formula & space group & method & ρλ along the worst axis [×10⁻¹⁶ Ω m²] \\
\hline
LaMnGe3 & I4mm & r2SCAN & 57.1 \\